First-principles data

| crystal | space group | method | ion-clamped dielectric constant (r²SCAN) |
|---|---|---|---|
| SrAgP | P63/mmc, #194 | r2SCAN meta-GGA | 11.04 |